First-principles data

Calculations on the (010) surface plane of Ba2Al (space group C2/m) (9.1 Å slab) with vdW-DF2 yield a vacuum work function of 2.6 eV.